Crystal & Space group & System & Theory & Result \\
\hline
(101)-oriented tetragonal TaMgN$_2$ surface & I4$_1$/amd, no. 141 & top layer MgN, then TaN & DFT (r2SCAN) & shift of the outer Mg atoms toward the vacuum, relative to the slab midplane 0.00 Å; shift of the outer N atoms toward the vacuum, relative to the slab midplane -0.09 Å \\
(100)-oriented orthorhombic AlAgO$_2$ surface & - & top layer O, then AgAl & DFT (r2SCAN) & shift of the outer O atoms toward the vacuum, relative to the slab midplane -0.03 Å \\
CaMgAg & Pnma & (001) surface, ending in Ca over Ag & DFT (r2SCAN) & shift of the outer Ca atoms toward the vacuum, relative to the slab midplane -0.11 Å \\
(001)-oriented monoclinic Mo$_2$KO$_2$Cl$_7$ surface & C2/c, no. 15 & top layer Cl, then Cl & r2SCAN+U+rVV10 & shift of the outer Cl atoms toward the vacuum, relative to the slab midplane -0.02 Å \\
(01$\bar{1}$2)-oriented rhombohedral RuGaF$_6$ surface & R$\bar{3}$, no. 148 & top layer F, then 2 F & DFT (r2SCAN) & shift of the outer F atoms toward the vacuum, relative to the slab midplane 0.02 Å \\
(0001)-oriented rhombohedral Sn$_2$CaN$_2$ surface & R$\bar{3}$m, no. 166 & top layer Sn, then N & r2SCAN+rVV10 & shift of the outer Sn atoms toward the vacuum, relative to the slab midplane 0.00 Å \\
(101)-oriented tetragonal In$_4$GeS$_3$ surface & I4/mmm, no. 139 & top layer half a layer of InS, then InS and InGe & DFT (r2SCAN) & shift of the outer In atoms toward the vacuum, relative to the slab midplane -0.18 Å; shift of the outer S atoms toward the vacuum, relative to the slab midplane -0.02 Å \\
(11$\bar{1}$)-oriented monoclinic C$_4$H$_8$K$_2$N$_4$NiO$_{10}$ surface & P2$_1$/c, no. 14 & top layer K (out of KHO), then O (out of CHON), half a layer of C$_2$O$_2$, H$_2$O$_2$, ON, KHO, C, CHN (out of CHON), HO (out of KHO) and HO & r2SCAN+U+rVV10 & shift of the outer K atoms toward the vacuum, relative to the slab midplane -0.25 Å \\
Co3FeS4 & P-43m & (110) surface, ending in half a plane of Co2S2 over CoFeS2 & DFT (r2SCAN) & shift of the outer Co atoms toward the vacuum, relative to the slab midplane -1.98 Å; shift of the outer S atoms toward the vacuum, relative to the slab midplane -0.25 Å \\
(10$\bar{1}$1)-oriented rhombohedral ZnRh$_4$Hf$_2$Mg surface & R$\bar{3}$m, no. 166 & top layer half a layer of Mg, then Rh & DFT (r2SCAN) & shift of the outer Mg atoms toward the vacuum, relative to the slab midplane 0.09 Å \\
(100)-oriented orthorhombic NH$_4$CoPO$_4$·H$_2$O surface & Pmn2$_1$, no. 31 & top layer O, then 2 H & r2SCAN+U+rVV10 & shift of the outer O atoms toward the vacuum, relative to the slab midplane -0.15 Å \\
(110)-oriented cubic ZnTi$_3$C surface & Pm$\bar{3}$m, no. 221 & top layer half a layer of Ti, then TiZnC & DFT (r2SCAN) & shift of the outer Ti atoms toward the vacuum, relative to the slab midplane -0.42 Å \\